DFT results

ordered Ta0.5Nb0.5C in #187, (11-20) facet, 7.4 Å film | DFT-PBEsol | density of states within about 0.2 eV of the Fermi energy: 0.549 states/eV per atom
RuO2 (ruthenia) in #136, (001) facet, 6.2 Å film | DFT-PBE | density of states within about 0.2 eV of the Fermi energy: 0.610 states/eV per atom
ordered W0.25Mo0.75N in #187, (11-20) facet, 7.1 Å film | DFT-PBE | density of states within about 0.2 eV of the Fermi energy: 0.587 states/eV per atom
LiCd in R-3m, (10-10) surface, 3.5 Å film | DFT-PBEsol (remark: doubtful) | density of states within about 0.2 eV of the Fermi energy: 0.426 states/eV per atom
Ag1 Al1 Cu1 in #156, (11-20) facet, 7.0 Å film | revPBE+D3(BJ) | density of states within about 0.2 eV of the Fermi energy: 0.286 states/eV per atom
PtPd3Ni2Si3 in Amm2 | PW91 | density of states within about 0.2 eV of the Fermi energy: 0.218 states/eV per atom
AlAs (aluminium arsenide), film with its surfaces parallel to the (001) planes, about 8 Å thick, with B for the outermost Al | PW91 | density of states within about 0.2 eV of the Fermi energy: 0.539 states/eV per atom
rock-salt columbium carbide in #225, (001) facet, 11.1 Å film | DFT-PBEsol | density of states within about 0.2 eV of the Fermi energy: 0.360 states/eV per atom
Na1 Pd3 in #139, (100) facet, 3.9 Å film | DFT-PBEsol | density of states within about 0.2 eV of the Fermi energy: 1.043 states/eV per atom
Hf2 S6 V1 in #12, 2D sheet, 1 layer | PBE+D3(BJ) | density of states within about 0.2 eV of the Fermi energy: 0.473 states/eV per atom | spin polarization near E_F: 96.87 % | largest on-site spin moment: 0.976 Bohr magnetons
D019 Mg3Sn, (0001) facet, 12.9 Å film | DFT (LDA) (remark: doubtful) | density of states within about 0.2 eV of the Fermi energy: 0.406 states/eV per atom
NiAs-type IrSn in #194, (10-10) facet, 6.9 Å film | DFT-PBEsol | density of states within about 0.2 eV of the Fermi energy: 0.482 states/eV per atom
Ga1 Hf1 Rh1 in #189, (10-10) facet, 6.3 Å film | DFT-PBE | density of states within about 0.2 eV of the Fermi energy: 1.080 states/eV per atom
Ga1 Mg1 Ni2 in #225, (110) facet, 4.1 Å film | DFT (r2SCAN) | density of states within about 0.2 eV of the Fermi energy: 0.534 states/eV per atom
I2 Pd5 Sc1 in #139 | PBE+D3(BJ) | density of states within about 0.2 eV of the Fermi energy: 0.438 states/eV per atom
δ-Al3Ni2, (0001) facet, 19.6 Å film | PW91 | density of states within about 0.2 eV of the Fermi energy: 0.261 states/eV per atom
Al3 Co1 in #221, (111) facet, 8.6 Å film | DFT (LDA) | density of states within about 0.2 eV of the Fermi energy: 0.544 states/eV per atom
C2 Hf1 Nb1 in #59, (010) facet, 9.1 Å film | DFT (LDA) | density of states within about 0.2 eV of the Fermi energy: 0.234 states/eV per atom
La1 Y1 in #160 | DFT (r2SCAN) | density of states within about 0.2 eV of the Fermi energy: 1.454 states/eV per atom
Ni3 Te2 in #11, (010) facet, 5.6 Å film | DFT-PBE | density of states within about 0.2 eV of the Fermi energy: 0.906 states/eV per atom
rutile iridium(IV) oxide, (100) facet, 13.5 Å film | DFT-PBEsol | density of states within about 0.2 eV of the Fermi energy: 0.709 states/eV per atom
Bi1 Ga1 I1 In1 in #186 | PBE+D3 (remark: doubtful) | density of states within about 0.2 eV of the Fermi energy: 0.093 states/eV per atom
FeCoNi2 in Pmm2, (110) surface, 8.1 Å film | DFT-PBE | density of states within about 0.2 eV of the Fermi energy: 1.103 states/eV per atom | spin polarization near E_F: -70.87 % | largest on-site spin moment: 2.872 Bohr magnetons
Mn1 Si4 V1 in #12, (100) facet, 3.8 Å film | DFT-PBEsol | density of states within about 0.2 eV of the Fermi energy: 0.958 states/eV per atom | spin polarization near E_F: 30.57 % | largest on-site spin moment: 0.834 Bohr magnetons